Computed values

Crystal & System & Functional & Remark & Bond dissociation energy at 0 K [eV] \\
\hline
gas-phase dissociation GeCl2(NCMe) → GeCl2 + MeCN & NCMe: acetonitrile & ωB97M-V//ωB97X-D3(BJ) & not checked against measurements & 0.48 \\